Task: estimate the r2SCAN+rVV10 result for La3SnTe2 [C2/c].
Answer: density 6.34 g/cm³, energy above competing phases -13 meV/atom, cohesive energy 5.13 eV/atom and states at Fermi level 0.37 per eV per atom

Task: estimate the r2SCAN result for BiGaTeO6 [P312].
Answer: density 7.21 g/cm³, energy above competing phases -19 meV/atom and cohesive energy 4.20 eV/atom

Q: What does r2SCAN give for L21 Co2TaAl?
A: The density is 10.42 g/cm³, the energy above competing phases is -102 meV/atom, the cohesive energy is 5.75 eV/atom and the states at Fermi level is 0.19 per eV per atom.

Q: What does r2SCAN give for Y3PdO [Cmcm]?
A: The density is 6.22 g/cm³, the energy above competing phases is 59 meV/atom, the cohesive energy is 5.47 eV/atom and the states at Fermi level is 0.73 per eV per atom.